Within r²SCAN+rVV10, monoclinic Tl3La2PuS6 (C2/m) is found to have a ΔE_f of -1.66 eV atom⁻¹.